DFT results

* trigonal Hg<sub>3</sub>TaF<sub>6</sub> in P-31m, no. 162: rev-vdW-DF2 net magnetic moment 0.00 μB per atom
* orthorhombic CsSnBr<sub>2</sub>Cl in Pmc2<sub>1</sub>, no. 26: r2SCAN+rVV10 net magnetic moment 0.00 μB per atom
* orthorhombic K<sub>3</sub>Cu<sub>8</sub>Te<sub>10</sub> in Immm, no. 71: r2SCAN net magnetic moment 0.00 μB per atom
* KCo2As2 in I4/mmm: r2SCAN+rVV10 net magnetic moment 0.00 μB per atom
* cubic Ba<sub>2</sub>HgSi in Fm-3m, no. 225: r2SCAN net magnetic moment 0.00 μB per atom
* anti-Ruddlesden–Popper Ba4As2O in I4/mmm: HSE06 net magnetic moment 0.00 μB per atom
* TlBaScBr6 in P-1: r2SCAN+rVV10 net magnetic moment 0.00 μB per atom
* tetragonal ThCoIn<sub>5</sub> in P4/mmm, no. 123: PBE net magnetic moment 0.00 μB per atom
* hexagonal Ti<sub>2</sub>Sn in P6<sub>3</sub>/mmc, no. 194: r2SCAN+rVV10 (remark: the magnetic order is undecided) net magnetic moment 0.01 μB per atom
* tetragonal Na<sub>3</sub>NbS<sub>4</sub> in I-42m, no. 121: r2SCAN net magnetic moment 0.00 μB per atom
* antifluorite K<sub>2</sub>Se: r2SCAN+rVV10 net magnetic moment 0.00 μB per atom
* tetragonal NaICl<sub>4</sub> in P4/mcc, no. 124: r2SCAN net magnetic moment 0.00 μB per atom